Computed values

Compound, Space group, System, Theory, D(E) averaged from about 0.2 eV below to about 0.2 eV above E_F [states/eV per atom]
(001) Hf2CuSi4 surface, Cmcm, film thickness 9.1 Å, DFT-HSE06, 0.345